Computed values

At the DFT (PBEsol) level, AlBP₂ (Pmn2₁, orthorhombic) (+0.75% uniaxial deformation along [100]) (remark: without LO-TO splitting) shows a top optical phonon of 683 cm⁻¹. At the r2SCAN meta-GGA level, Bi₂S₂Se (Pnnm, orthorhombic) shows an energy of formation of -0.37 eV per atom. According to PET-MAD-S 1.6 (machine-learned potential), ScGa₅InP₇ (R3m, rhombohedral) (remark: without LO-TO splitting) has a top optical phonon of 396 cm⁻¹. According to HSE06 hybrid DFT, MgRu2B2 (P4/mbm) has a theoretical band gap of 0.00 eV.